{"formula": "monoclinic HfO₂", "sg": "P2₁/c", "case": "H interstitial next to a Hf-site vacancy, charge -3, atom: Hf with 7 O at 1.94 to 2.38 Å, 2.9 Å from the defect", "xc": "DFT-r2SCAN", "ground-state q_Bader(Hf) [e]": 2.61, "Bader charge difference Δq of Hf (defective minus pristine crystal) [e]": -0.04}